We ran HSE06 + SOC on the In$_{x}$Ga$_{1-x}$P (x = 0.5625)/Al$_{x}$Ga$_{1-x}$As (x = 0.5625) interface, strained to AlP$_{0.625}$Sb$_{0.375}$ (001) and found that its electron barrier from the first layer into the second is 0.267 eV, its hole barrier from the first layer into the second is -0.157 eV, its theoretical first layer's gap is 1.737 eV and its theoretical second layer's gap is 1.847 eV.

When the Sr$_{0.5}$Pb$_{0.5}$Hf$_{0.25}$Ti$_{0.75}$O$_{3}$/potassium tantalate interface, strained to KTaO$_{3}$ (001) is calculated with a dielectric-dependent hybrid + SOC (remark: this method failed a lab check: barrier for electrons), the electron barrier from the first layer into the second is 0.030 eV.

We ran HSE06 + SOC on the Si$_{1-x}$Ge$_{x}$ (x = 0.5625)/Si$_{1-x}$Ge$_{x}$ (x = 0.0625) interface, strained to Si$_{0.75}$Ge$_{0.25}$ (001) and found that its electron barrier from the first layer into the second is -0.308 eV, its hole barrier from the first layer into the second is 0.432 eV, its theoretical first layer's gap is 0.854 eV and its theoretical second layer's gap is 0.978 eV.

When the GaAs$_{1-x}$Sb$_{x}$ (x = 0.3125)/AlAs$_{1-x}$Sb$_{x}$ (x = 0.25) interface, strained to AlAs$_{0.75}$Sb$_{0.25}$ (001) is calculated with HSE06 + SOC, the electron barrier from the first layer into the second is 0.249 eV, the hole barrier from the first layer into the second is 0.549 eV, the theoretical first layer's gap is 0.821 eV and the theoretical second layer's gap is 1.620 eV.

When the K$_{0.5}$Na$_{0.5}$Ta$_{0.5}$Sb$_{0.5}$O$_{3}$/lanthanum aluminate interface, strained to LSAT (001) is calculated with a dielectric-dependent hybrid + SOC (remark: this method failed a lab check: barrier for electrons), the electron barrier from the first layer into the second is 0.634 eV.

When Zn0.9375Mg0.0625S/GaP0.9375Sb0.0625 on Zn0.9375Mg0.0625S(110) is calculated with HSE06 + SOC (remark: this method failed a lab check: barrier for electrons), the electron barrier from the first layer into the second is -0.225 eV.

We ran HSE06 + SOC on the Al$_{0.5625}$Ga$_{0.4375}$As$_{0.125}$P$_{0.875}$/In$_{0.0625}$Ga$_{0.9375}$As$_{0.3125}$P$_{0.6875}$ interface, strained to Al$_{0.6875}$Ga$_{0.3125}$P (110) and found that its electron barrier from the first layer into the second is 0.240 eV, its hole barrier from the first layer into the second is -0.522 eV, its theoretical first layer's gap is 2.115 eV and its theoretical second layer's gap is 1.833 eV.

We ran a dielectric-dependent hybrid + SOC on the lanthanum scandate/strontium hafnate interface, strained to PbSnO$_{3}$ (001) (remark: this method failed a lab check: barrier for electrons) and found that its electron barrier from the first layer into the second is -0.222 eV.

We ran HSE06 + SOC on Hg0.0625Mg0.9375Se0.625Te0.375/Al0.625Ga0.375P0.0625Sb0.9375 on GaSb(110) (remark: this method failed a lab check: barrier for electrons) and found that its electron barrier from the first layer into the second is 0.215 eV.

When the AlAs$_{1-x}$Sb$_{x}$ (x = 0.0625)/GaAs$_{1-x}$P$_{x}$ (x = 0.25) interface, strained to GaAs (001) is calculated with HSE06 + SOC, the electron barrier from the first layer into the second is 0.076 eV, the hole barrier from the first layer into the second is -0.348 eV, the theoretical first layer's gap is 1.778 eV and the theoretical second layer's gap is 1.506 eV.

When Ge0.96875Sn0.03125/ZnSe0.75Te0.25 on GaAs(110) is calculated with HSE06 + SOC (remark: this method failed a lab check: barrier for electrons), the electron barrier from the first layer into the second is 0.218 eV.

When the InAs$_{1-x}$Sb$_{x}$ (x = 0.9375)/Hg$_{x}$Mg$_{1-x}$Te (x = 0.25) interface, strained to Hg$_{0.25}$Mg$_{0.75}$Te (110) is calculated with HSE06 + SOC (remark: a layer has next to no gap; this method failed a lab check: barrier for electrons), the electron barrier from the first layer into the second is 0.686 eV.

We ran HSE06 + SOC on the In$_{0.4375}$Al$_{0.25}$Ga$_{0.3125}$As$_{0.4375}$Sb$_{0.5625}$/gallium antimonide interface, strained to GaSb (001) and found that its electron barrier from the first layer into the second is 0.242 eV, its hole barrier from the first layer into the second is -0.314 eV, its theoretical first layer's gap is 0.661 eV and its theoretical second layer's gap is 0.589 eV.

We ran HSE06 + SOC on the Si$_{0.8125}$Ge$_{0.15625}$Sn$_{0.03125}$/Si$_{1-x}$Ge$_{x}$ (x = 0.5) interface, strained to Si$_{0.5}$Ge$_{0.5}$ (001) and found that its electron barrier from the first layer into the second is 0.239 eV, its hole barrier from the first layer into the second is -0.144 eV, its theoretical first layer's gap is 0.874 eV and its theoretical second layer's gap is 0.968 eV.

When the β-Al$_{0.25}$In$_{0.5}$Ga$_{1.25}$O$_{3}$/β-(Al$_{x}$Ga$_{1-x}$)$_{2}$O$_{3}$ (x = 0.625) interface, strained to β-Ga$_{2}$O$_{3}$ (010) is calculated with a dielectric-dependent hybrid + SOC, the electron barrier from the first layer into the second is 1.574 eV, the theoretical first layer's gap is 4.582 eV and the theoretical second layer's gap is 6.367 eV.

When the interface of GaSb with AlSb is measured, the conduction band offset is 0.487 eV (AlSb's edge is the higher, 300 K) and the valence band offset is 0.4 eV (GaSb's edge is the higher, superlattice). We ran HSE06 + SOC on GaSb/AlSb on InAs(001) and found that its electron barrier from the first layer into the second is 0.361 eV, its hole barrier from the first layer into the second is 0.449 eV, its theoretical first layer's gap is 0.610 eV and its theoretical second layer's gap is 1.419 eV.

We ran HSE06 + SOC on the Zn$_{x}$Mg$_{1-x}$S (x = 0.875)/zinc sulfide interface, strained to ZnS (001) and found that its electron barrier from the first layer into the second is 0.023 eV, its hole barrier from the first layer into the second is -0.107 eV, its theoretical first layer's gap is 3.471 eV and its theoretical second layer's gap is 3.388 eV.

When the BiYO$_{3}$/barium stannate interface, strained to BaSnO$_{3}$ (001) is calculated with a dielectric-dependent hybrid + SOC (remark: this method failed a lab check: barrier for electrons), the electron barrier from the first layer into the second is -1.956 eV.

We ran HSE06 + SOC on the Al$_{x}$Ga$_{1-x}$N (x = 0.5)/Al$_{x}$Ga$_{1-x}$N (x = 0.3125) interface, strained to GaN (10$\bar{1}$0) and found that its electron barrier from the first layer into the second is -0.192 eV, its theoretical first layer's gap is 3.979 eV and its theoretical second layer's gap is 3.695 eV.

We ran a dielectric-dependent hybrid + SOC on PbTi0.75Ge0.25O3/BaTiO3 on BaTiO3(001) (remark: this method failed a lab check: barrier for electrons) and found that its electron barrier from the first layer into the second is -0.103 eV.

When the indium arsenide/AlP$_{1-x}$Sb$_{x}$ (x = 0.875) interface, strained to InAs (110) is calculated with HSE06 + SOC, the electron barrier from the first layer into the second is 1.290 eV, the hole barrier from the first layer into the second is -0.146 eV, the theoretical first layer's gap is 0.300 eV and the theoretical second layer's gap is 1.444 eV.

We ran HSE06 + SOC on the GaAs$_{1-x}$P$_{x}$ (x = 0.0625)/Al$_{x}$Ga$_{1-x}$As (x = 0.125) interface, strained to GaAs$_{0.9375}$P$_{0.0625}$ (001) and found that its electron barrier from the first layer into the second is 0.042 eV, its hole barrier from the first layer into the second is 0.028 eV, its theoretical first layer's gap is 1.385 eV and its theoretical second layer's gap is 1.455 eV.

We ran HSE06 + SOC on the Al$_{x}$Ga$_{1-x}$As (x = 0.4375)/AlAs$_{1-x}$Sb$_{x}$ (x = 0.125) interface, strained to AlAs$_{0.875}$Sb$_{0.125}$ (001) and found that its electron barrier from the first layer into the second is -0.134 eV, its hole barrier from the first layer into the second is 0.141 eV, its theoretical first layer's gap is 1.737 eV and its theoretical second layer's gap is 1.745 eV.

When the Hg$_{x}$Mg$_{1-x}$S (x = 0.0625)/Hg$_{x}$Zn$_{1-x}$Se (x = 0.0625) interface, strained to GaAs (001) is calculated with HSE06 + SOC, the electron barrier from the first layer into the second is -0.334 eV, the hole barrier from the first layer into the second is -1.402 eV, the theoretical first layer's gap is 3.809 eV and the theoretical second layer's gap is 2.073 eV.